Computed values

ZrGeSi2Se8 in I-4 was studied in DFT-LDA (remark: doubtful: it includes the strain energy of another functional's geometry), where its heat of formation equals -0.4 eV per atom. Sr2PtTeO6 in I4/m was studied in GGA-PBEsol (remark: doubtful: it includes the strain energy of another functional's geometry), where its heat of formation equals -1.7 eV per atom.